Task: estimate the r²SCAN result for Ba2SrIn2 (C2/m).
Answer: formation energy -0.5 eV/atom

Task: estimate the r²SCAN result for La2TaPt3Si4 (P-4m2).
Answer: formation energy -1.0 eV/atom

Q: What does r²SCAN give for LaAcSn6 (P4/mmm)?
A: The formation energy is -0.5 eV/atom.

Task: estimate the r²SCAN result for Mn2Cu3Sb4 (P63/mmc).
Answer: formation energy 0.0 eV/atom

Task: estimate the r2SCAN+rVV10 result for C9H13N4NdO9 (P-1).
Answer: formation energy -0.8 eV/atom

Task: estimate the r2SCAN+rVV10 result for Ag2As2Se5 (C2/m).
Answer: formation energy 0.0 eV/atom

Q: What does r2SCAN+rVV10 give for Y5Ru2Te2 (Cmce)?
A: The formation energy is -0.9 eV/atom.

Q: What does r²SCAN give for InTi4Se8 (F-43m)?
A: The formation energy is -1.2 eV/atom.

Task: estimate the r²SCAN result for YCrS3 (Pnma).
Answer: formation energy -1.7 eV/atom

Q: What does r²SCAN give for LiAcPt2Sn2 (P-3m1)?
A: The formation energy is -0.9 eV/atom.

Q: What does r²SCAN give for K2TaPN4 (I-4)?
A: The formation energy is -1.0 eV/atom.

Task: estimate the r2SCAN+rVV10 result for C13H14N2O4S2 (P21).
Answer: formation energy -0.2 eV/atom